Computed values

At the r²SCAN+rVV10 level, amorphous Al₂O₃/B₂O₃-doped SiO₂ (16.8 mol% Al₂O₃ and 7.5 mol% B₂O₃) (remark: a learned potential made the glass) shows a mean Born charge (Al) of 2.68 e, a mean Born charge (B) of 2.15 e, a mean Born charge (O) of -1.62 e and a mean Born charge (Si) of 3.19 e.

At the r2SCAN level, Fe₇₄B₁₈Co₈ glass (remark: a learned potential made the glass) shows a density of 7.473 g/cm³, a mean coordination of 12.365, a mean bond length of 2.486 Å and a formation energy of 0.024 eV/atom.

At the HSE06 level, As replacing Si in amorphous Si₀.₃₆₃₆N₀.₁₈₁₈O₀.₄₅₄₅ (remark: this method missed its lab check in oxides; a learned potential made the glass; HSE06 spreads holes too much in silica; often inside a band) shows a standard deviation over sites of the vertical level above valence band (charge 0 to +1) of 0.65 eV.

According to r²SCAN+rVV10, amorphous In₂O₃/SiO₂-doped SnO₂ (10.5 mol% In₂O₃ and 7.7 mol% SiO₂) (remark: a learned potential made the glass; this method failed its lab check; its conductivities tend to be low) has a Allen-Feldman thermal conductivity (100 K) of 0.413 W/(m K), a Allen-Feldman thermal conductivity (150 K) of 0.548 W/(m K), a Allen-Feldman thermal conductivity (200 K) of 0.642 W/(m K), a Allen-Feldman thermal conductivity (250 K) of 0.708 W/(m K), a Allen-Feldman thermal conductivity (400 K) of 0.812 W/(m K) and a Allen-Feldman thermal conductivity (500 K) of 0.844 W/(m K).

According to r²SCAN+rVV10, amorphous Sb₀.₄S₀.₆ (remark: a learned potential made the glass) has a mean Born charge (S) of -2.14 e and a mean Born charge (Sb) of 3.21 e.

At the r2SCAN level, Fe₆₇B₁₅Mo₁₀Al₈ glass (remark: a learned potential made the glass) shows a harmonic heat capacity (100 K) of 0.228 J/(g K), a harmonic heat capacity (150 K) of 0.320 J/(g K), a harmonic heat capacity (200 K) of 0.374 J/(g K), a harmonic heat capacity (250 K) of 0.407 J/(g K), a harmonic heat capacity (300 K) of 0.428 J/(g K) and a harmonic heat capacity (400 K) of 0.452 J/(g K).

At the r2SCAN level, amorphous Co56B28Hf10Ni6 (remark: a learned potential made the glass) shows a density of 9.38 g/cm³.

According to r²SCAN+rVV10, amorphous C51Si40N9 at 2.881 g/cm³ (remark: a learned potential made the glass) has a Young's modulus of 292.888 GPa, a mean coordination of 3.736, a mean bond length of 1.818 Å, a formation energy of 0.136 eV/atom and a pressure of -0.458 GPa.

At the r²SCAN+rVV10 level, amorphous Si₀.₅₉Al₀.₃Zr₀.₁₁O₁.₀₄N₀.₅₄ (remark: a learned potential made the glass) shows a Cahill-Pohl minimum thermal conductivity at 300 K of 1.3 W/(m K), a Cahill-Pohl minimum thermal conductivity at high temperature of 1.7 W/(m K), a longitudinal speed of sound of 7.63 km/s and a transverse speed of sound of 4.30 km/s.

According to HSE06, Ca at an interstitial site in amorphous Si₀.₃₃₃₃O₀.₆₆₆₇ (remark: this method missed its lab check; a learned potential made the glass; HSE06 spreads holes too much in silica) has a standard deviation over sites of the vertical level above valence band (charge +2 to +1) of 0.12 eV, a standard deviation over sites of the vertical level above valence band (charge +1 to +2) of 1.70 eV, a standard deviation over sites of the vertical level above valence band (charge +1 to 0) of 0.65 eV and a standard deviation over sites of the vertical level above valence band (charge 0 to +1) of 0.30 eV.

At the r2SCAN level, W₅₅Ir₄₀Au₅ glass (remark: a learned potential made the glass; this method failed its lab check) shows a total thermal conductivity at 300 K of 5.09 W/(m K), an electronic thermal conductivity at 300 K of 4.48 W/(m K) and a vibrational thermal conductivity at 300 K of 0.60 W/(m K).

According to r2SCAN, amorphous In₂O₃-ZnO-Al₂O₃ (29.1 mol% ZnO and 9.4 mol% Al₂O₃, balance In₂O₃) (remark: a learned potential made the glass) has a static dielectric constant of 14.825.

At the r²SCAN+rVV10 level, amorphous Al₀.₅₄Ca₀.₃Si₀.₁₆O₀.₇₅N₀.₄₆ (remark: a learned potential made the glass; this method failed its lab check; its conductivities tend to be low) shows a Allen-Feldman thermal conductivity (600 K) of 1.29 W/(m K).

According to r²SCAN+rVV10, amorphous Ge13S49Se27Te11 (remark: a learned potential made the glass) has a mean Born charge (Ge) of 2.56 e, a mean Born charge (S) of -0.77 e, a mean Born charge (Se) of -0.24 e and a mean Born charge (Te) of 0.82 e.

At the r2SCAN level, amorphous B₂O₃-ZnO (47.1 mol% B₂O₃, balance ZnO) (remark: a learned potential made the glass) shows a static dielectric constant of 6.866.

According to r²SCAN+rVV10, amorphous SiO₂-Y₂O₃-B₂O₃ (19.9 mol% Y₂O₃ and 8.3 mol% B₂O₃, balance SiO₂) (remark: a learned potential made the glass) has a Cahill-Pohl minimum thermal conductivity at 300 K of 1.0 W/(m K), a Cahill-Pohl minimum thermal conductivity at high temperature of 1.2 W/(m K), a longitudinal speed of sound of 5.70 km/s and a transverse speed of sound of 3.17 km/s.